Calculated properties

Within r2SCAN, Y₂BiGaO₅ (yttrium bismuth gallium oxide) in P-6m2 is found to have a spectral width of the transparent region above the lowest plasmon frequency of 0.07 eV, a hyperbolic bandwidth of 1.45 eV, a C*_ab of 24, a L* of 60, a color coordinate a* of -24 and a CIE b* of 1. Sr₂Te₅Br₂ in Cmcm was studied in r2SCAN, where its spectral width of the transparent region above the lowest plasmon frequency equals 0.00 eV, its hyperbolic bandwidth equals 3.28 eV, its C*_ab equals 5, its L* equals 86, its color coordinate a* equals -2 and its CIE b* equals 4. Within r2SCAN, Nd₁₄Cu₂P₆S₇ in P6₃/mmc is found to have a spectral width of the transparent region above the lowest plasmon frequency of 0.00 eV, a hyperbolic bandwidth of 0.00 eV, a C*_ab of 21, a L* of 46, a color coordinate a* of -7 and a CIE b* of -20. PdAlO₂ (palladium aluminum oxide) in R-3m was studied in r2SCAN, where its spectral width of the transparent region above the lowest plasmon frequency equals 0.32 eV, its hyperbolic bandwidth equals 1.05 eV, its C*_ab equals 6, its L* equals 61, its color coordinate a* equals 6 and its CIE b* equals -1. Within r2SCAN, Ca₂LuS₃ (calcium lutetium sulfide) in P-3m1 is found to have a spectral width of the transparent region above the lowest plasmon frequency of 1.93 eV, a hyperbolic bandwidth of 0.45 eV, a C*_ab of 38, a L* of 31, a color coordinate a* of 38 and a CIE b* of -6. Within r2SCAN, KY₂S₃ (potassium yttrium sulfide) in P-3m1 is found to have a spectral width of the transparent region above the lowest plasmon frequency of 0.05 eV, a hyperbolic bandwidth of 1.02 eV, a C*_ab of 28, a L* of 53, a color coordinate a* of 8 and a CIE b* of 27. Within r2SCAN, CaHfZrN₃ (calcium hafnium zirconium nitride) in P-3m1 is found to have a spectral width of the transparent region above the lowest plasmon frequency of 0.00 eV, a hyperbolic bandwidth of 0.20 eV, a C*_ab of 25, a L* of 44, a color coordinate a* of 23 and a CIE b* of -8. SrNbO3 in I4/mcm was studied in r2SCAN, where its spectral width of the transparent region above the lowest plasmon frequency equals 2.75 eV, its hyperbolic bandwidth equals 0.00 eV, its C*_ab equals 83, its L* equals 60, its color coordinate a* equals 50 and its CIE b* equals 65. Within r2SCAN, MgHf₃CN₃ in Pm-3m is found to have a spectral width of the transparent region above the lowest plasmon frequency of 0.00 eV, a hyperbolic bandwidth of 0.00 eV, a C*_ab of 13, a L* of 46, a color coordinate a* of 8 and a CIE b* of -9. YHf₃S₆ (yttrium hafnium sulfide) in C2/m was studied in r2SCAN+rVV10, where its spectral width of the transparent region above the lowest plasmon frequency equals 0.00 eV, its hyperbolic bandwidth equals 0.79 eV, its C*_ab equals 17, its L* equals 48, its color coordinate a* equals 12 and its CIE b* equals -12. Within r2SCAN, HgInO₂ (mercury indium oxide) in R-3m is found to have a spectral width of the transparent region above the lowest plasmon frequency of 1.56 eV, a hyperbolic bandwidth of 0.42 eV, a C*_ab of 10, a L* of 52, a color coordinate a* of 0.00 and a CIE b* of -10. Li₃Ti₄O₈ (lithium titanium oxide) in Cm was studied in r2SCAN, where its spectral width of the transparent region above the lowest plasmon frequency equals 0.00 eV, its hyperbolic bandwidth equals 0.65 eV, its C*_ab equals 19, its L* equals 65, its color coordinate a* equals -16 and its CIE b* equals 10.